DFT results

With HSE06 on r²SCAN geometries, we obtain for C-site Cl at the Si core of the vacancy-type Frank partial dislocation in silicon carbide (SiC) [P63mc] (4H polytype, b = 1/4[0001], line direction ⟨11-20⟩, fault plane (0001), lowest-energy core found, one defect every 12.3 Å along the line) (remark: the same calculation in r2SCAN missed its lab check in Si; an electronic state is unsure) a binding energy to the dislocation (positive if they attract, Fermi level at mid-gap, charge +1 at the core and +3 in the bulk) of 2.80 eV, a binding energy to the dislocation (positive if they attract, charge +3) of 1.72 eV and a binding energy to the dislocation (positive if they attract, charge +1) of 3.73 eV.
With HSE06 on r²SCAN geometries, we obtain for interstitial Al at the 90° Shockley partial in Si [Fd-3m] (Burgers vector 1/6⟨112⟩, line along ⟨110⟩, glide plane (111), core structure: glide set, with the single-period reconstruction, one defect per 15.4 Å of line) (remark: the same calculation in r2SCAN missed its lab check; the clean core has a lower form, which was corrected for) a binding energy to the dislocation (positive if they attract, Fermi level 0.1 eV above the valence band) of 0.89 eV and a binding energy to the dislocation (positive if they attract, Fermi level 0.98 eV above the valence band) of 1.65 eV.